Simulation summary

DFT-HSE06 run on MgSn₅ (10-10) (P-62m, #189), 14.8 Å film (remark: doubtful: it includes the strain energy of another functional's geometry) finished: specific surface energy = 0.30 J m⁻²
DFT-PBEsol run on NbRhNi₂ (001) (Pmmn, #59), 13.8 Å film finished: specific surface energy = 2.83 J m⁻²
BLYP run on matlockite-type BaFI (P4/nmm), (100) surface, 11.5 Å film (remark: doubtful: it includes the strain energy of another functional's geometry) finished: specific surface energy = 0.18 J m⁻²
DFT-HSE06 run on WRh₂ (001) (I4₁/amd, #141), 11.5 Å film (remark: doubtful: it includes the strain energy of another functional's geometry) finished: specific surface energy = 3.49 J m⁻²
DFT-PBEsol run on zircon-type HfSiO₄ (110), 7.0 Å film finished: specific surface energy = 1.38 J m⁻²
PET-OMat-S (machine-learned potential) run on Ti4MnBi2 (I4/mcm), (100) surface, 10.4 Å film finished: specific surface energy = 1.12 J m⁻²
DFT-r2SCAN run on TaCo₂B₄ (001) (Immm, #71), 18.5 Å film finished: specific surface energy = 2.79 J m⁻²
DFT-r2SCAN run on WPd₄ (001) (I4/m, #87), 3.8 Å film finished: specific surface energy = 2.05 J m⁻²
DFT-PBEsol run on La2PdAs (Cmcm), (110) surface, 8.1 Å film finished: specific surface energy = 1.13 J m⁻²
MACE-MPA-0 (machine-learned potential) run on SrCd₂ (110) (Imma, #74), 6.4 Å film finished: specific surface energy = 0.60 J m⁻²
MACE-MPA-0 (machine-learned potential) run on In₂Te (001) (C2/m, #12), 6.2 Å film finished: specific surface energy = 0.09 J m⁻²
DFT-HSE06 run on Sc₅AsTe₅ (100) (C2/m, #12), 18.1 Å film (remark: doubtful: it includes the strain energy of another functional's geometry) finished: specific surface energy = 0.97 J m⁻²
rev-vdW-DF2 run on IrP₂ (010) (P2₁/c, #14), 14.5 Å film (remark: doubtful: it includes the strain energy of another functional's geometry) finished: specific surface energy = 2.09 J m⁻²
DFT (LDA) run on Co₂WSi₂ (100) (I4/mmm, #139), 7.0 Å film (remark: doubtful: it includes the strain energy of another functional's geometry) finished: specific surface energy = 2.73 J m⁻²
DFT (LDA) run on Mg3NiIn3Ge2 (P-62m), (10-10) surface, 6.3 Å film (remark: doubtful: it includes the strain energy of another functional's geometry) finished: specific surface energy = 0.83 J m⁻²
DFT-r2SCAN run on AuAlS2 (P2/c), (110) surface, 9.4 Å film finished: specific surface energy = 0.68 J m⁻²